Compound, Symmetry, Case, Method, Remark, Result
chalcopyrite MgSiAs2, -, holes in the valence band, r2SCAN with spin–orbit coupling, -, "highest power factor over relaxation time (with a coefficient of at least 100 microvolt per K, 300 K) 10 ×10¹⁰ W/(m K² s)"
YPtAs, "P63/mmc, hexagonal", -, r2SCAN, -, highest phonon frequency 252 cm-1; mean phonon frequency 130 cm-1; Debye temperature of the mean phonon frequency 250 K; widest phonon gap 31 cm-1; zero point energy 24.3 meV/atom; isochoric specific heat at 298 K 0.200 J/(g K)
CuAl2Cr3Se8, "R3m, rhombohedral", -, r2SCAN and PBEsol+U, signs depend on the cell's orientation, piezoelectric stress coefficient (e15) 0.05 C/m²; piezoelectric stress coefficient (e22) 0.04 C/m²; piezoelectric stress coefficient (e31) 0.07 C/m²; piezoelectric stress coefficient (e33) -0.10 C/m²
MnIn2GaO6, "P1, triclinic", -, r2SCAN+U and HSE06, -, largest longitudinal e 1.96 C/m²; largest longitudinal d 10.1 pC/N; largest shear d 12.0 pC/N; size of hydrostatic d 7.1 pC/N; largest longitudinal g 58.6 mV m/N; largest thickness coupling k2 9.8 %
ZnMo2O7, "P21, monoclinic", -, r2SCAN, signs depend on the cell's orientation, ions' part of the Pockels coefficient (r22) -9.78 pm/V; ions' part of the Pockels coefficient (r52) 2.57 pm/V; ions' part of the Pockels coefficient (r12) -2.17 pm/V; ions' part of the Pockels coefficient (r61) -1.41 pm/V; ions' part of the Pockels coefficient (r32) -1.25 pm/V; ions' part of the Pockels coefficient (r43) -1.18 pm/V
IrAsP, "P21/c, monoclinic", -, HSE06, -, electronic permittivity 15.1; refractive index 3.89; birefringence 0.159; reflectance below the gap 0.349; electronic polarisability 9.72 Å³ per formula unit
6H-Ba3NiRu2O9, -, -, r2SCAN+U, -, mean phonon frequency (Ba) 101 cm-1; mean phonon frequency (Ni) 204 cm-1; mean phonon frequency (Ru) 261 cm-1; mean phonon frequency (O) 393 cm-1
ordered AgTe0.5S0.5, "Cmc21, orthorhombic", -, r2SCAN+rVV10, -, formation energy 0.0 eV/atom